Calculated properties

low-density amorphous InGaZnO$_4$ (5.53 g/cm³), O atom (bonded to 1 In, 1 Ga and 2 Zn; 3.62 Å from the defect) at interstitial H (charge +1; as a hydroxyl; nearest metals In at 2.5 Å, Zn at 2.6 Å, In at 2.6 Å, Zn at 2.7 Å and Ga at 2.9 Å) by r²SCAN (remark: such values missed their lab check; a learned potential made the glass; includes a lasting rearrangement of the glass) → ¹⁷O NMR quadrupolar coupling parameter C_Q -2.71 MHz, asymmetry parameter of the nuclear quadrupole interaction 0.77